We ran r2SCAN meta-GGA on CsRb4GeAs3 (Pnma, no. 62) (temperature: 300) and found that its c-axis phonon thermal conductivity κph at T = 300 K (Boltzmann transport equation, r²SCAN meta-GGA) is 0.36 W/(m·K).